First-principles data

Formula; Case; Method; Remark; Result
H2* → 2 H* on Si-terminated tetragonal WSi2(112) with 8.0 Cl atoms per nm² preadsorbed; 1.24 nm² cell; harmonic transition-state theory on r2SCAN+rVV10//rev-vdW-DF2; "the same calculation in rev-vdW-DF2 missed its lab check on clean surfaces' barriers; the layer has a lower arrangement that the search missed; the surface itself rearranges; may include a further rebuilding of the surface; the saddle is mainly another motion than the bond's breaking"; base-10 logarithm of the reaction probability per incident gas molecule at 300 °C, if not blocked by the layer -6.1
formation of C* and O* from surface-bound CO on the (110) facet of Mo with preadsorbed I at an areal density of 6.2 nm⁻²; 1.12 nm² cell; harmonic transition-state theory on r2SCAN+rVV10//rev-vdW-DF2; "the same calculation in rev-vdW-DF2 missed its lab check on clean surfaces' barriers; the barrier may be too high, as the path starts above the reactants' lowest state; any barrier to entering the layer is left out"; base-10 logarithm of the reaction probability per incident gas molecule at 300 °C, if not blocked by the layer 0.0
formation of C* and O* from surface-bound CO on the (211) facet of Rh with preadsorbed C at an areal density of 5.6 nm⁻²; 1.07 nm² cell; harmonic transition-state theory on RPBE//rev-vdW-DF2; "the layer has a lower arrangement that the search missed; the layer rearranges into a lower form than its reference"; base-10 logarithm of the reaction probability per incident gas molecule at 300 °C, if not blocked by the layer -15.2
dissociation of adsorbed HCOOH into CHOH* and O* on Ru(10-15) bearing 2.2 trimethylenemethane per nm²; 1.35 nm² cell, tmm: trimethylenemethane; harmonic transition-state theory on r2SCAN+rVV10//rev-vdW-DF2; "the same calculation in rev-vdW-DF2 missed its lab check on clean surfaces' barriers; the layer has a lower arrangement that the search missed; counts from the reactant's rearranged layer; the search may have missed a lower arrangement of the layer; any barrier to entering the layer is left out"; base-10 logarithm of the reaction probability per incident gas molecule at 300 °C, if not blocked by the layer 0.0
reaction Ni(CH2CHCH2)(Cp)* → Ni(CH2CHCH2)* + (Cp)* on Al/Ni-terminated NiAl(110) precovered with 12.8 Al per nm²; 0.94 nm² cell; harmonic transition-state theory on RPBE//rev-vdW-DF2; "the barrier may be far too high, as the path may not begin at the reactant's lowest pose; the saddle has no imaginary mode on a rigid slab; DFT didn't follow the whole path"; log10 of the reaction probability per incident gas molecule at 300 °C -8.5
SiH2Cl2* ⟶ SiHCl2* + H* on a 10.1 nm⁻² F-precovered, Si-terminated RhSi(011) surface (MnP type, b < a < c); 1.58 nm² cell; harmonic transition-state theory on RPBE//rev-vdW-DF2; "the layer has a lower arrangement that the search missed; the surface itself rearranges; counts from the reactant's rearranged layer; may include a further rebuilding of the surface; any barrier to entering the layer is left out"; base-10 logarithm of the reaction probability per incident gas molecule at 300 °C, if not blocked by the layer -12.4
reaction Ir(EtCp)(CO)2* → Ir(EtCp)(CO)* + CO* on Ir(111) precovered with 5.6 CO per nm²; 1.61 nm² cell; harmonic transition-state theory on r2SCAN+rVV10//rev-vdW-DF2; "the same calculation in rev-vdW-DF2 missed its lab check on clean surfaces' barriers; any barrier to entering the layer is left out; may be too fast, as any rise to the separated fragments isn't counted"; base-10 logarithm of the reaction probability per incident gas molecule at 300 °C, if not blocked by the layer 0.0
reaction Ni(tmeda)Cl2* → NiCl2* + tmeda* on Ni/Si-terminated NiSi(111) precovered with 3.9 I per nm²; 1.54 nm² cell, tmeda: tetramethylethylenediamine; harmonic transition-state theory on optB88-vdW//rev-vdW-DF2; "the same calculation in rev-vdW-DF2 missed its lab check on clean surfaces' barriers; the path may rise further; any barrier to entering the layer is left out; only an estimate, as no saddle converged; may be too fast, as any rise to the separated fragments isn't counted"; base-10 logarithm of the reaction probability per incident gas molecule at 300 °C, if not blocked by the layer 0.0
surface reaction SiH2I2_ad → SiH2I_ad + I_ad on Si-terminated MoSi2(112) (tetragonal phase) in the presence of 8.1 coadsorbed Cl per nm²; 1.24 nm² cell; harmonic transition-state theory on rev-vdW-DF2; "this method missed its lab check on clean surfaces' barriers; the layer has a lower arrangement that the search missed; the surface itself rearranges; the layer rearranges into a higher form than its reference, and a lower one may exist; may include a further rebuilding of the surface; the barrier may be too low, as DFT didn't follow the whole path"; base-10 logarithm of the reaction probability per incident gas molecule at 300 °C, if not blocked by the layer -19.9
the reaction NiCp(NO)* → Ni(Cp)* + NO* on Ni-terminated δ-Ni2Si(100) (axes b < a < c) precovered with 3.8 Cl per nm²; 1.05 nm² cell; harmonic transition-state theory on r2SCAN+rVV10//rev-vdW-DF2; "the same calculation in rev-vdW-DF2 missed its lab check on clean surfaces' barriers; the layer rearranges into a higher form than its reference, and a lower one may exist; may be too fast, as any rise to the separated fragments isn't counted"; base-10 logarithm of the reaction probability per incident gas molecule at 300 °C, if not blocked by the layer 0.0
elementary step *SiH3N(CH3)2 → *SiH2N(CH3)2 + *H on Si-terminated C54-TiSi2(111) in the presence of 8.8 preadsorbed CH3 per nm²; 1.36 nm² cell; harmonic transition-state theory on r2SCAN+rVV10//rev-vdW-DF2; "the same calculation in rev-vdW-DF2 missed its lab check on clean surfaces' barriers; the barrier may be far too high, as the path may not begin at the reactant's lowest pose; the surface itself rearranges; the layer rearranges into a higher form than its reference, and a lower one may exist; may include a further rebuilding of the surface; may be too fast, as any rise to the separated fragments isn't counted"; base-10 logarithm of the reaction probability per incident gas molecule at 300 °C, if not blocked by the layer -11.1
the reaction Co(CH2CHCH2)(CO)3* → Co(CH2CHCH)(CO)3* + H* on Co/Si-terminated CoSi(100) precovered with 2.6 N(CH3)2 per nm²; 1.56 nm² cell; harmonic transition-state theory on r2SCAN+rVV10//rev-vdW-DF2; "the same calculation in rev-vdW-DF2 missed its lab check on clean surfaces' barriers; the slab's lower magnetic state isn't used; may be too fast, as any rise to the separated fragments isn't counted"; base-10 logarithm of the reaction probability per incident gas molecule at 300 °C, if not blocked by the layer 0.0
reaction Sc(acac)3* → Sc(acac)2* + acac* on Al/Sc-terminated Al3Sc(111) precovered with 4.9 CH3 per nm²; 2.03 nm² cell, acac: acetylacetonate; harmonic transition-state theory on RPBE//rev-vdW-DF2; "DFT didn't follow the whole path; may be too fast, as any rise to the separated fragments isn't counted"; base-10 logarithm of the reaction probability per incident gas molecule at 300 °C, if not blocked by the layer -42.0
reaction Ti(CH3)Cl3* → Ti(CH2)Cl3* + H* on Al-terminated γ-TiAl(110) precovered with 8.8 CH3 per nm²; 1.37 nm² cell; harmonic transition-state theory on optB88-vdW//rev-vdW-DF2; "the same calculation in rev-vdW-DF2 missed its lab check on clean surfaces' barriers; the layer has a lower arrangement that the search missed; the surface itself rearranges; the search may have missed a lower arrangement of the layer; may include a further rebuilding of the surface; the layer is metastable; any barrier to entering the layer is left out; only an estimate, as no saddle converged; may be too fast, as any rise to the separated fragments isn't counted"; base-10 logarithm of the reaction probability per incident gas molecule at 300 °C, if not blocked by the layer -8.9
the reaction Ru(acac)2(CO)2* → Ru(acac)(CO)2* + acac* on Al-terminated RuAl(100) precovered with 11.2 H per nm²; 1.61 nm² cell, acac: acetylacetonate; harmonic transition-state theory on RPBE//rev-vdW-DF2; "any barrier to entering the layer is left out; the saddle is mainly another motion than the bond's breaking; may be too fast, as any rise to the separated fragments isn't counted"; base-10 logarithm of the reaction probability per incident gas molecule at 300 °C, if not blocked by the layer 0.0
(hexafluoroacetylacetonato)(1,5-cyclooctadiene) Cu H-loss step Cu(hfac)(cod)* → Cu(cyclo[CCH2CH2CHCHCH2CH2CH])(hfac)* + H* on Al-terminated θ-CuAl2(001) precovered with 3.8 CH3 per nm²; 1.83 nm² cell, cod: 1,5-cyclooctadiene, hfac: hexafluoroacetylacetonate; harmonic transition-state theory on RPBE//rev-vdW-DF2; "the surface itself rearranges; the search may have missed a lower arrangement of the layer; the barrier may be too low, as DFT didn't follow the whole path; may be too fast, as any rise to the separated fragments isn't counted"; base-10 logarithm of the reaction probability per incident gas molecule at 300 °C, if not blocked by the layer -18.0